* Cs<sub>2</sub>HfF<sub>6</sub> (space group P-3m1, no. 164): G0W0 from r2SCAN, before the exciton calculated G₀W₀ quasiparticle gap (excitonic effects neglected) 12.00 eV
* stannite Ag<sub>2</sub>ZnSnS<sub>4</sub>(001) surface: HSE06, as a correction to r2SCAN+rVV10 IP (HSE06) 5.53 eV, electron affinity χ calculated with HSE06 4.18 eV
* Cu8Mg4Ge4Te15Cl (space group Cm): HSEsol average volume per atom 27.7 Å3/atom
* LaTiSbO<sub>6</sub> (space group P312, no. 149): HSEsol calculated smallest direct band-gap energy E<sub>g</sub>,dir 4.89 eV, calculated SOC-corrected band gap 4.75 eV, mass per unit volume 5.63 g/cc, energy relative to competing phases 12 meV per atom
* Sr16MoSi7O32 (space group P1): GGA-PBEsol incompressibility 85 GPa
* YTaRu<sub>2</sub>(110) surface (space group Fm-3m, no. 225): r²SCAN surface energy per unit area 1.88 J/m^2
* NiCdBi (space group F-43m), (331) surface, no spin: RPBE surface energy per unit area 0.51 J/m^2
* Y<sub>2</sub>AsS(10-14) surface (space group R-3m, no. 166): r²SCAN work function Φ 2.72 eV
* Sc<sub>5</sub>S<sub>6</sub>(131) surface (space group C2/m, no. 12): r2SCAN+rVV10 work function Φ 3.17 eV
* L12 ScPt<sub>3</sub>: r2SCAN with the RPA's correction RPA-corrected mean E<sub>vac</sub> for a set of vacancies 2.12 eV
* AgZnInTe<sub>3</sub> (space group C222<sub>1</sub>, no. 20): r2SCAN+rVV10 mass per unit volume 5.88 g/cc, energy relative to competing phases 10 meV per atom, cohesive energy of the solid 2.89 eV/atom
* monoclinic Ca2CoMoO6 (space group P21/c): r2SCAN+U maximum magnetic moment on an individual atom 2.60 μB, μ<sub>0M</sub> 0.00 T, energetic preference for ferromagnetism over the lowest-lying alternative ordering -11 meV per magnetic atom